Simulation summary

formula; symmetry; method; result; observed
Nd2MgTi4O12; Pm; r2SCAN; "electronic permittivity 5.17; lowest optical vibration at Γ 109 cm⁻¹; highest vibration at Γ, with the longitudinal shift 870 cm⁻¹; mean frequency of the polar vibrations 185 cm⁻¹"; -
Bi2HgSe2Cl4; C2/m; r2SCAN; "electronic permittivity 5.40; lowest optical vibration at Γ 24 cm⁻¹; highest vibration at Γ, with the longitudinal shift 360 cm⁻¹; mean frequency of the polar vibrations 62 cm⁻¹"; -
TlAlF4 (thallium tetrafluoroaluminate); Cmcm; HSE06; "electronic permittivity 2.47; lowest optical vibration at Γ 32 cm⁻¹; highest vibration at Γ, with the longitudinal shift 756 cm⁻¹"; -
K2NbO3(OH); P1; r2SCAN; "electronic permittivity 3.67; lowest optical vibration at Γ 63 cm⁻¹; highest vibration at Γ, with the longitudinal shift 3764 cm⁻¹; mean frequency of the polar vibrations 68 cm⁻¹"; -
PbCuScS3; P21/m; r2SCAN; "electronic permittivity 9.36; lowest optical vibration at Γ 26 cm⁻¹; highest vibration at Γ, with the longitudinal shift 343 cm⁻¹"; -
scheelite-type lithium scandium tetrafluoride; -; r2SCAN; "electronic permittivity 2.44; lowest optical vibration 157 cm⁻¹; highest vibration at Γ, with the longitudinal shift 650 cm⁻¹; frequency of Li in step with its own copies 438 cm⁻¹"; -
β-V2O5; P21/m; r2SCAN; "electronic permittivity 5.83; lowest optical vibration 89 cm⁻¹; highest vibration at Γ, with the longitudinal shift 1123 cm⁻¹; largest principal refractive index 2.67; largest principal Born charge of V 7.28 e"; V2O5 (Pmmn): electronic permittivity 4
AcCuSnSe3; Cmcm; r2SCAN; electronic permittivity 10.28; -
LaPO4; P21/c; r2SCAN; "electronic permittivity 3.34; lowest optical vibration at Γ 87 cm⁻¹; highest vibration at Γ, with the longitudinal shift 1162 cm⁻¹"; -
ZnBe3Te4; P-43m; r2SCAN; "electronic permittivity 7.12; lowest optical vibration at Γ 81 cm⁻¹; highest vibration at Γ, with the longitudinal shift 498 cm⁻¹; polar coupling factor 1/ε∞ − 1/ε0 0.0274"; -
CdZn(SCN)4 (zinc cadmium thiocyanate); P-1; r2SCAN; "electronic permittivity 3.46; lowest optical vibration at Γ -47 cm⁻¹; highest vibration at Γ, with the longitudinal shift 2217 cm⁻¹"; -
Na3Li(SO4)2; P-3m1; r2SCAN; electronic permittivity 2.35; -